[r²SCAN molecular dynamics] monoclinic HfO2(-111), initially bare, with O replaced by 2 Cl at 1.5 per nm², recoil ejection of HfCl from the surface, kick along the outward normal to the group HfCl as a whole with ligands that it shared with its neighbours, which has 6 Hf-O, 1 Hf-Cl and 1 Cl-Hf bonds to the surface and whose Hf lies 2.49 Å below the highest atom, 1.31 nm² cell at 0 K, one trajectory after a recoil of 24.13 eV, the departing fragment being the kicked atoms with any ligands that hung on them, less any that have broken away: upward displacement of the departing fragment at t = 96.6 fs = 3.54 angstrom, upward displacement of the departing fragment at t = 115.99 fs = 4.02 angstrom, upward displacement of the departing fragment at t = 138.43 fs = 4.52 angstrom, upward displacement of the departing fragment at t = 164.83 fs = 5.05 angstrom, upward displacement of the departing fragment at t = 191.07 fs = 5.53 angstrom, upward displacement of the departing fragment at t = 219.35 fs = 6.05 angstrom